We ran r²SCAN on r²SCAN+rVV10 geometries on a Cl atom (bonded to 3 Mo of the surface; one of 2 alike) of the adsorbed product of the step MoO2Cl* → MoO2* + Cl* (earlier: MoO2Cl2 dissociates at its bond to Cl) on bare (110)-oriented molybdenum surface (surface coverage 0.89 nm⁻²) (remark: the product may have lower forms) and found that its Bader charge of Cl (ground state) is -0.65 e, its Bader charge of Cl (with the core hole, counting its charge) is -0.12 e and its adsorbate's gain of Bader electrons with the core hole (which overstates the charge transfer) is 0.51.

When a Cl atom (bonded to Si of the surface) of reacted BCl3 (split into CH3BCl2 (with CH3 from the slab, with no bond to the surface) and Cl (on Si)) on amorphous SiO$_{2}$ surface at a coverage of 4.1 Si-CH$_{3}$ groups per nm² (surface coverage 0.69 nm⁻²) is calculated with r²SCAN on r²SCAN+rVV10 geometries (remark: one small patch, and a learned potential made the glass; other products may be lower), the Bader charge of Cl (ground state) is -0.76 e, the Bader charge of Cl (with the core hole, counting its charge) is 0.03 e and the adsorbate's gain of Bader electrons with the core hole (which overstates the charge transfer) is 0.20.